Calculated properties

a-In-Ga-Zn-O (In:Ga:Zn = 3:1:1) containing an H_i defect, S8 (168-atom structural model)
functional: HISS + transition-state theory with r2SCAN prefactors
remark: a learned potential made the glass; the activation energy is too high, to judge by measurements
log₁₀(D₀ / cm² s⁻¹) for charge state +1, 100–400 °C: -0.7